[Ziman's formula (on r2SCAN's electron-phonon coupling, with PBEsol's spin-orbit correction)] HfTiN2 (space group P4/mmm): (1/ρ)(dρ/dT) of the phonon-limited resistivity at 300 K in r2SCAN with any SOC correction = 0.392 % per K
[G0W0 from r2SCAN (with r2SCAN's spin-orbit coupling added)] CsKI2 (space group P4/mmm): computed lowest direct G₀W₀ quasiparticle gap including SOC = 5.97 eV, computed difference between the direct and fundamental band gaps (G0W0+SOC) = 0.00 eV
[TASK] trigonal WAs2Te2 (space group No. 156): computed TASK lowest direct band gap minus fundamental band gap = 0.00 eV
[HSE] hexagonal NaGaBO3F (space group No. 174): computed minimum direct band gap = 6.60 eV
[r²SCAN] GaZr3N2 (space group P63/mmc): phonon-limited resistivity at 300 K along the most conductive direction (r2SCAN, with any spin-orbit correction) = 67.41 micro-ohm cm
[r2SCAN+rVV10] orthorhombic PaTe5 (space group No. 63), (0 1 0) face: surface energy = 0.1 J/m2
[HSE] orthorhombic ZnLa2O4 (space group No. 62): computed E_g = 4.4 eV
[r²SCAN] monoclinic Nb2Bi3LaPbO11Te (space group No. 12): V/N = 16 Å³/atom
[HSE] orthorhombic InPbSeI (space group No. 31): computed E_g = 1.5 eV
[r²SCAN] CuZn2Au3Si2Te8 (space group P-4), (102) surface: surface energy = 0.3 J/m2
[G0W0 from r2SCAN (with r2SCAN's spin-orbit coupling added)] monoclinic SrCl2O6 (space group No. 4): computed lowest direct G₀W₀ quasiparticle gap including SOC = 8.77 eV, computed difference between the direct and fundamental band gaps (G0W0+SOC) = 0.00 eV
[r2SCAN with independent particles and G0W0's gap, where absorption reaches 1 per μm] Sn16O31 (space group Fmm2), gap: G0W0, wavelength: 589, thickness: 500 (remark: by direct transitions alone, 0.23 eV above the indirect gap): E(α = 1 μm⁻¹) = 2.68 eV
[r²SCAN] orthorhombic CuB3SeS3 (space group No. 71): bulk modulus K = 89 GPa
[r2SCAN0] monoclinic Ba2SrB2O6 (space group No. 15): V/N = 15 Å³/atom
[r2SCAN+rVV10] triclinic CsGe2Br5 (space group No. 1), (1 0 0) face: surface energy = 0.2 J/m2
[PBEsol with ACBN0's U's] monoclinic CuNaO2 (space group No. 12): mean Hubbard parameter U for the p states of the most electronegative anion (ACBN0) = 4.4 eV
[r2SCAN+rVV10] CuSbTe2 (space group Pnma): magnetization M = 0.0 μ_B/atom
[r²SCAN] cubic AuRb (space group No. 225), (3 1 1) face: surface energy = 0.2 J/m2
[HSE] cubic Ga12ZnNa4P10 (space group No. 217): computed minimum direct band gap = 1.37 eV
[r²SCAN] monoclinic Re4W3Al4NaO27 (space group No. 7): V/N = 13 Å³/atom
[r2SCAN+rVV10] monoclinic C12H10 (space group No. 14), (1 0 -1) face: surface energy = 0.1 J/m2
[HSE] rhombohedral CaTl2S2 (space group No. 166): computed E_g = 1.6 eV
[r²SCAN] monoclinic Si3P4 (space group No. 12): bulk modulus K = 18 GPa
[r2SCAN+rVV10] K3BaCoHf4O12 (space group P3m1), (11-20) surface: ionization potential (IP) = 5.4 eV